Calculated properties

Q: What does PET-MAD-S 1.6 (machine-learned potential) give for HfTaAl4 (space group F-43m, cubic)?
A: The Hill shear modulus is 107.7 GPa, the E_Hill is 255.2 GPa, the single-crystal elastic constant C11 is 281.1 GPa, the single-crystal elastic constant C12 is 61.92 GPa, the single-crystal elastic constant C44 is 106.5 GPa and the ν_VRH is 0.185.

Task: estimate the DFT-PBEsol result for La2PdSi3 (space group Pmm2, orthorhombic).
Answer: average volume per atom 21.3 A^3/atom

Q: What does DFT-HSE06 give for CrB-type tantalum monoboride (+1.6% isotropic strain within the (001) plane) (remark: without LO-TO splitting)?
A: The highest Γ-point phonon frequency is 636 cm^-1.

Q: What does HISS+SOC give for V2Ru (space group P-3m1)?
A: The average volume per atom is 12.9 A^3/atom.

Task: estimate the MACE-MPA-0 (machine-learned potential) result for SrCuRuGe2 (space group I-4m2, tetragonal).
Answer: Hill shear modulus 34.81 GPa, E_Hill 88.60 GPa, single-crystal elastic constant C11 122.1 GPa, single-crystal elastic constant C12 30.98 GPa, single-crystal elastic constant C13 51.51 GPa and single-crystal elastic constant C33 78.10 GPa

Q: What does DFT-r2SCAN give for LiTlGeF6 (space group P312)?
A: The average volume per atom is 15.4 A^3/atom.

Task: estimate the DFT (LDA) result for Cu3Zn2Sb (space group P-3m1, trigonal).
Answer: average volume per atom 14.3 A^3/atom

Q: What does DFT-PBEsol give for strontium molybdate (space group Cmcm, orthorhombic)?
A: The lattice parameter a is 7.603 Å, the lattice parameter b is 6.743 Å, the c lattice constant is 7.652 Å, the mass density is 4.191 g/cm^3 and the mean NN distance is 1.891 Å.
In the lab, SrMoO4 (I41/a) shows a density of 4.662 g/cm³ (298 K).

Task: estimate the DFT-r2SCAN result for CaAu2GaAl (space group I-4m2, tetragonal) (at the lattice parameters of CaZn2GaAl).
Answer: mean NN distance 2.657 Å and average Au-site bond length (5 nearest neighbors) 2.552 Å

Q: What does DFT-PBEsol give for Sr2CaMoO6 (space group C2/m, monoclinic) (remark: without LO-TO splitting)?
A: The highest Γ-point phonon frequency is 783 cm^-1.

Q: What does rVV10 give for Mn5SbTe2 (space group I4/mmm, tetragonal)?
A: The mass density is 7.150 g/cm^3, the mean NN distance is 2.649 Å, the lattice parameter a is 3.805 Å, the c lattice constant is 20.91 Å and the d_avg (Mn site to first-shell neighbours) is 2.684 Å.

Task: estimate the HSE12s result for Si3CGe2 (space group I-4m2, tetragonal).
Answer: average volume per atom 17.0 A^3/atom